First-principles data

Ba2 Ca1 S4 Sr1 in Cmmm, #65 / DFT (r2SCAN) / bulk modulus B_0: 49 GPa
Ba2SrO3 in Immm / DFT (r2SCAN) / bulk modulus B_0: 80 GPa
Ga5 La1 Ni2 in Immm, #71 / DFT (r2SCAN) / bulk modulus B_0: 100 GPa
Co1 Cu1 Lu1 P2 in I-4m2, #119 / DFT (PBEsol) / bulk modulus B_0: 161 GPa
Ag1 Cd1 Rb1 Se2 in I-4m2, #119 / DFT (PBEsol) / bulk modulus B_0: 28 GPa
Sc5Sb3S in P63/mcm / DFT (PBEsol) / bulk modulus B_0: 88 GPa
Cu1 In4 Pd1 in P4/mmm, #123 / DFT (PBEsol) / bulk modulus B_0: 80 GPa
Ir1 Pt2 Rh3 Ru1 in Cm, #8 / DFT (r2SCAN) / bulk modulus B_0: 300 GPa
Ge1 O8 Si1 Sn2 in Imm2, #44 / MACE-MPA-0+D3(BJ) (machine-learned potential) / bulk modulus B_0: 205 GPa
ZrPt4HgAu3 in Fmm2 / MACE-MPA-0 (machine-learned potential) / bulk modulus B_0: 184 GPa
Co1 Ir3 Ti2 in R-3m, #166 / MACE-MPA-0 (machine-learned potential) / bulk modulus B_0: 230 GPa
Ag2 Sb1 Se1 Te2 in Cmc2_1, #36 / PET-OMat-S (machine-learned potential) / bulk modulus B_0: 31 GPa
MgZn2HgSSe3 in Pm / DFT (PBEsol) / bulk modulus B_0: 59 GPa
Co1 Ge1 Sc1 in P-62m, #189 / MACE-MPA-0 (machine-learned potential) / bulk modulus B_0: 128 GPa
La1 Mg1 Pt1 in P4/nmm, #129 / MACE-MPA-0 (machine-learned potential) / bulk modulus B_0: 60 GPa
Co2 Gd2 Pb5 Si1 in Amm2, #38 / DFT (PBEsol) / bulk modulus B_0: 72 GPa